With DD-PBE0 on HSE06 geometries, we obtain for a Li(i) center in m-HfO2 (charge 0, spin 1/2, about C1 symmetry, nucleus: Hf with 7 O at 2.05 to 2.23 Å, 3.3 Å from the atom with the most spin) (remark: this charge is never the stable one) a Voronoi spin population of the atom of 0.031 electrons.
With r²SCAN on HSE06 geometries, we obtain for the H(i)-Sn(Si) associate in diamond cubic Si (charge 0, spin 1/2, about C3v symmetry, nucleus: Si with 3 Si at 2.34 to 2.35 Å and 1 Sn at 2.55 Å, 2.55 Å from the atom with the most spin, mean of 3 alike) (remark: this charge is never the stable one; sensitive to the k-mesh) a Voronoi spin population of the atom of 0.032 electrons.
With r²SCAN on HSE06 geometries, we obtain for C on Al's site next to a vacancy of O in alpha-Al2O3 (R-3c) (charge 0, spin 1/2, about C1 symmetry, nucleus: Al with 5 O at 1.85 to 2.00 Å and 1 C at 2.23 Å, 2.23 Å from the atom with the most spin) (remark: this charge is never the stable one) a Voronoi spin population of the atom of 0.038 electrons.
With r²SCAN on HSE06 geometries, we obtain for As on Si's site next to O on C's site in 4H-SiC (P63mc) (4H polytype, charge +2, spin 1/2, on the hexagonal site of C and the quasi-cubic site of Si, about Cs symmetry, nucleus: C with 4 Si at 1.87 to 1.89 Å, 4.64 Å from the atom with the most spin) a Voronoi spin population of the atom of 0.025 electrons.
With PBEsol on HSE06 geometries, we obtain for a Si(i) center in zincblende Si0.5Ge0.5 (an ordered alloy, charge +1, spin 1/2, about C1 symmetry, nucleus: Si with 1 Si at 2.34 Å and 3 Ge at 2.40 to 2.41 Å, 3.39 Å from the atom with the most spin) (remark: this charge is never the stable one; sensitive to the k-mesh) a Voronoi spin population of the atom of 0.021 electrons.
With r²SCAN on HSE06 geometries, we obtain for a vacancy of Si in Si2N2O (Cmc21) (charge -3, spin 1/2, about C1 symmetry, nucleus: Si with 3 N at 1.63 to 1.77 Å and 1 O at 1.65 Å, 3.01 Å from the atom with the most spin) a Voronoi spin population of the atom of -0.003 electrons.
With DFT-HSE06, we obtain for a Fe(Zr) center in m-O2Zr (charge 0, spin 2, about C1 symmetry, nucleus: Fe with 6 O at 1.82 to 2.31 Å, part of the defect and with the most spin) (remark: the ground state is unsure) a Voronoi spin population of the atom of 3.736 electrons, an integrated s spin density inside the atomic PAW sphere of 0.022 electrons, a p-orbital spin population in the atom's PAW sphere of 0.034 electrons and a d-projected spin magnetization within the atom's PAW sphere of 3.644 electrons.
With PBEsol on HSE06 geometries, we obtain for C on N's site next to C on N's site in β-Si3N4 (P63/m) (charge -1, spin 1/2, on the N site with 3 Si at a mean 1.73 Å and the N site with 3 Si at a mean 1.73 Å, about C3h symmetry, nucleus: Si with 4 N at 1.73 Å, 3.88 Å from the atom with the most spin, mean of 3 alike) (remark: this charge is never the stable one) a Voronoi spin population of the atom of 0.000 electrons.
Calculations on a Sc(In) center in cubic In2O3 (charge +1, spin 1/2, on the In site with 6 O at a mean 2.19 Å, about C1 symmetry, nucleus: Sc with 6 O at 2.06 to 2.21 Å, part of the defect, 2.19 Å from the atom with the most spin) with PBEsol on HSE06 geometries yield a Voronoi spin population of the atom of -0.009 electrons.
With DD-PBE0 on HSE06 geometries, we obtain for the v(O)-Zr(Si) associate in alpha-quartz O2Si (charge -1, spin 1/2, about C1 symmetry, nucleus: Si with 4 O at 1.58 to 1.63 Å, 3.27 Å from the atom with the most spin) a Voronoi spin population of the atom of 0.006 electrons.
With r²SCAN on HSE06 geometries, we obtain for the v(C)-O(C) associate in diamond (C) (charge -1, spin 3/2, about Cs symmetry, nucleus: C with 4 C at 1.54 to 1.55 Å, 6.1 Å from the atom with the most spin, mean of 2 alike) (remark: the ground state is unsure) a Voronoi spin population of the atom of 0.033 electrons.
Calculations on an O(i) center in hexagonal La2O3 (charge +1, spin 1/2, about Ci symmetry, nucleus: La with 7 O at 2.29 to 2.73 Å, 2.58 Å from the atom with the most spin, mean of 2 alike) with DFT-HSE06 (remark: this charge is never the stable one) yield a Voronoi spin population of the atom of -0.001 electrons and a d-projected spin magnetization within the atom's PAW sphere of -0.002 electrons.